First-principles data

1. gas-phase reaction ZrCl4(NH2Me) → ZrCl4 + MeNH2: a collision-limit estimate on PBE0-D3(BJ) (remark: not checked against measurements) log10 of an upper bound on the high-pressure rate constant in s⁻¹ at 200 °C 6.4, log10 of an upper bound on the high-pressure rate constant in s⁻¹ at 300 °C 8.4, log10 of an upper bound on the high-pressure rate constant in s⁻¹ at 400 °C 9.7
2. gas-phase reaction MoCl5(OtBu) → MoCl5 + OtBu: a collision-limit estimate on PBE0-D3(BJ) (remark: not checked against measurements) log10 of an upper bound on the high-pressure rate constant in s⁻¹ at 200 °C -1.4, log10 of an upper bound on the high-pressure rate constant in s⁻¹ at 300 °C 2.3, log10 of an upper bound on the high-pressure rate constant in s⁻¹ at 400 °C 4.9
3. the gas-phase reaction [Sr(NEtMe)2]2 → 2 Sr(NEtMe)2: a collision-limit estimate on ωB97M-V//PBE0-D3(BJ) (remark: not checked against measurements) log10 of an upper bound on the high-pressure rate constant in s⁻¹ at 200 °C -7.8, log10 of an upper bound on the high-pressure rate constant in s⁻¹ at 300 °C -3.1, log10 of an upper bound on the high-pressure rate constant in s⁻¹ at 400 °C 0.3
4. gas-phase reaction ZrCl4 → ZrCl3 + Cl: a collision-limit estimate on r2SCAN-D4//PBE0-D3(BJ) (remark: not checked against measurements) log10 of an upper bound on the high-pressure rate constant in s⁻¹ at 200 °C -35.8, log10 of an upper bound on the high-pressure rate constant in s⁻¹ at 300 °C -26.5, log10 of an upper bound on the high-pressure rate constant in s⁻¹ at 400 °C -20.0
5. gas-phase reaction CH3Br → CH2Br + H: a collision-limit estimate on r2SCAN-D4//PBE0-D3(BJ) (remark: not checked against measurements) log10 of an upper bound on the high-pressure rate constant in s⁻¹ at 200 °C -26.6, log10 of an upper bound on the high-pressure rate constant in s⁻¹ at 300 °C -18.9, log10 of an upper bound on the high-pressure rate constant in s⁻¹ at 400 °C -13.4
6. gas-phase reaction SnCl3(NEtMe) → SnCl2(NEtMe) + Cl: a collision-limit estimate on r2SCAN-D4//PBE0-D3(BJ) (remark: not checked against measurements) log10 of an upper bound on the high-pressure rate constant in s⁻¹ at 200 °C -16.4, log10 of an upper bound on the high-pressure rate constant in s⁻¹ at 300 °C -10.5, log10 of an upper bound on the high-pressure rate constant in s⁻¹ at 400 °C -6.3
7. gas-phase reaction [AgCl]2 → 2 AgCl: a collision-limit estimate on ωB97M-V//PBE0-D3(BJ) (remark: not checked against measurements) log10 of an upper bound on the high-pressure rate constant in s⁻¹ at 200 °C -3.1, log10 of an upper bound on the high-pressure rate constant in s⁻¹ at 300 °C 0.3, log10 of an upper bound on the high-pressure rate constant in s⁻¹ at 400 °C 2.7
8. gas-phase reaction BCl2(NH2) → BCl(NH2) + Cl: a collision-limit estimate on CCSD(T)//PBE0-D3(BJ) (remark: not checked against measurements) log10 of an upper bound on the high-pressure rate constant in s⁻¹ at 200 °C -37.7, log10 of an upper bound on the high-pressure rate constant in s⁻¹ at 300 °C -28.1, log10 of an upper bound on the high-pressure rate constant in s⁻¹ at 400 °C -21.4
9. gas-phase reaction SiCl3(OSiMe3) → SiCl3 + OSiMe3: a collision-limit estimate on PBE0-D3(BJ) (remark: not checked against measurements) log10 of an upper bound on the high-pressure rate constant in s⁻¹ at 200 °C -40.4, log10 of an upper bound on the high-pressure rate constant in s⁻¹ at 300 °C -29.9, log10 of an upper bound on the high-pressure rate constant in s⁻¹ at 400 °C -22.5
10. gas-phase reaction Ir(C5Me5)(chd) → Ir(chd) + C5Me5, chd: 1,3-cyclohexadiene: a collision-limit estimate on CCSD(T)//PBE0-D3(BJ) (remark: not checked against measurements) log10 of an upper bound on the high-pressure rate constant in s⁻¹ at 200 °C -36.5, log10 of an upper bound on the high-pressure rate constant in s⁻¹ at 300 °C -26.3, log10 of an upper bound on the high-pressure rate constant in s⁻¹ at 400 °C -19.1
11. gas-phase reaction Hf(NMe2)3(NEt2) → Hf(NMe2)3 + NEt2: a collision-limit estimate on r2SCAN-D4//PBE0-D3(BJ) (remark: not checked against measurements) log10 of an upper bound on the high-pressure rate constant in s⁻¹ at 200 °C -19.9, log10 of an upper bound on the high-pressure rate constant in s⁻¹ at 300 °C -12.9, log10 of an upper bound on the high-pressure rate constant in s⁻¹ at 400 °C -8.1
12. gas-phase reaction PtCpMe3 → PtCpMe2 + Me: a collision-limit estimate on PBE0-D3(BJ) (remark: not checked against measurements) log10 of an upper bound on the high-pressure rate constant in s⁻¹ at 200 °C -4.6, log10 of an upper bound on the high-pressure rate constant in s⁻¹ at 300 °C -0.6, log10 of an upper bound on the high-pressure rate constant in s⁻¹ at 400 °C 2.3